Computed values

## O abstraction from HCOOH* to give CHOH* and O* on Ru(10-15) bearing 1.8 PhEt per nm², 1.69 nm² cell, PhEt: ethylbenzene
r2SCAN+rVV10//rev-vdW-DF2 results
remark: the same calculation in rev-vdW-DF2 missed its lab check on clean surfaces' barriers; any barrier to entering the layer is left out
saddle-point energy with respect to the gaseous reactant: -0.67 eV

## CH3CH(CH3)OH* → CH3CH(CH3)O* + H* on Mo(110) precovered with 1.8 CH2CHCHCH2/nm², surface cell area 1.12 nm²
optB88-vdW//rev-vdW-DF2 results
remark: the same calculation in rev-vdW-DF2 missed its lab check on clean surfaces' barriers; the layer has a lower arrangement that the search missed; any barrier to entering the layer is left out
saddle-point energy with respect to the gaseous reactant: -0.61 eV

## reaction Rh(CH2CHCHCH2)(Cp)* → Rh(CH2CHCCH2)(Cp)* + H* on Rh(111) precovered with 1.9 (Cp) per nm², surface cell area 1.57 nm²
optB88-vdW//rev-vdW-DF2 results
remark: the same calculation in rev-vdW-DF2 missed its lab check on clean surfaces' barriers; DFT didn't follow the whole path
saddle-point energy with respect to the gaseous reactant: -0.74 eV

## reaction TiCpCl3* → TiCl3* + (Cp)* on Si-terminated C54-TiSi2(111) precovered with 17.6 Ti per nm², surface cell area 1.36 nm²
RPBE//rev-vdW-DF2 results
remark: DFT didn't follow the whole path
saddle-point energy with respect to the gaseous reactant: -1.73 eV

## the reaction Si2Cl6* → SiCl2SiCl3* + Cl* on Si-terminated NbSi2(10-12) precovered with 13.7 Si per nm², 1.53 nm² cell
RPBE//rev-vdW-DF2 results
remark: the layer has a lower arrangement that the search missed
saddle-point energy with respect to the gaseous reactant: 0.93 eV

## splitting of surface-bound HI into surface-bound H and I on (112)-oriented, Si-terminated tetragonal WSi2 predosed with fluorine to a surface density of 14.5 atoms/nm², surface cell area 1.24 nm²
rev-vdW-DF2 results
remark: this method missed its lab check on clean surfaces' barriers; the layer has a lower arrangement that the search missed; the surface itself rearranges; counts from the reactant's rearranged layer; the top may be too high, as its layer is in a higher form than the reactant's; may include a further rebuilding of the surface
saddle-point energy with respect to the gaseous reactant: 0.36 eV
ΔΔE_TS (covered − clean, each vs. gas phase): 0.70 eV

## the reaction Ru(chd)(CO)3* → Ru(cyclo[CH2CHCHCHCHCH])(CO)3* + H* on Al-terminated RuAl(100) precovered with 14.9 Al per nm², 1.61 nm² cell, chd: 1,3-cyclohexadiene
RPBE//rev-vdW-DF2 results
remark: the layer is metastable
saddle-point energy with respect to the gaseous reactant: 2.33 eV

## elementary step SiH2Cl2* → SiH2Cl* + Cl* on NiSi(111) (Ni/Si termination, CO precoverage 8.6 nm⁻²), surface cell area 1.16 nm²
optB88-vdW//rev-vdW-DF2 results
remark: the same calculation in rev-vdW-DF2 missed its lab check on clean surfaces' barriers; the barrier may be too high, as the path starts above the reactants' lowest state; the layer rearranges into a higher form than its reference, and a lower one may exist
saddle-point energy with respect to the gaseous reactant: 2.72 eV